DFT-r2SCAN gives ScSiO2N in Pna2_1 a shear modulus of 125 GPa and a Young's modulus of 301 GPa.
DFT-r2SCAN gives Zr8N9 in Cmcm a shear modulus of 136 GPa and a Young's modulus of 343 GPa.
DFT-r2SCAN gives Ti3V2N5 in P2/c a shear modulus of 188 GPa and a Young's modulus of 460 GPa.
DFT-r2SCAN predicts that GaMn5N2 in Cmcm has a shear modulus of 89 GPa and a Young's modulus of 210 GPa.
DFT-r2SCAN gives Fe3Mg5H20 in I-4 a shear modulus of 43 GPa and a Young's modulus of 105 GPa.
DFT-r2SCAN gives Ga3In2Cu5S10 in I-4 a shear modulus of 34 GPa and a Young's modulus of 88 GPa.
DFT-r2SCAN predicts that RuNb3 in Pm-3n has a shear modulus of 77 GPa and a Young's modulus of 207 GPa.
DFT-r2SCAN predicts that Rb2W2O3(O2)4·3H2O in P-1 has a shear modulus of 10 GPa and a Young's modulus of 27 GPa.
DFT-r2SCAN predicts that Al6Rh4FeLi in P-3m1 has a shear modulus of 91 GPa and a Young's modulus of 231 GPa.
DFT-r2SCAN gives B-vanadium(V) oxide a shear modulus of 65 GPa and a Young's modulus of 167 GPa.
DFT-r2SCAN gives Ga3Ni6GeAs2 in Pmn2_1 a shear modulus of 62.5 GPa and a Young's modulus of 164 GPa.
DFT-PBEsol predicts that MnNb3 in Pm-3n has a shear modulus of 50 GPa and a Young's modulus of 136 GPa.